formula  system  method  remark  a_iso(²⁷Al) [MHz]  ²⁷Al anisotropic hyperfine constant b (A∥ = a + 2b) [MHz]
aluminum nitride  complex of a sulfur atom occupying a nitrogen lattice site and a vacancy on the aluminum sublattice, charge -1, spin 1/2, about C1 symmetry, nucleus: Al with 4 N at 1.87 to 1.90 Å, 1.87 Å from the atom with the most spin  r2SCAN on HSE06 geometries  the isotropic part lacks core polarization  -30.1  1.03
theta-alumina  complex of a nitrogen atom occupying an oxygen lattice site and a hydrogen interstitial defect, charge -1, spin 1/2, on the O site with 3 Al at a mean 1.83 Å, about Cs symmetry, nucleus: Al with 6 O at 1.82 to 2.01 Å, 4.1 Å from the atom with the most spin, mean of 2 alike  PBEsol on HSE06 geometries  this charge is never the stable one; the isotropic part lacks core polarization  53.0  0.95